Zr2FePtSbAs in Cc by HSE06 => ΔE_mix vs. I-42d Zr2FePtSb2 and I-42d Zr2FePtAs2 20.95 meV atom⁻¹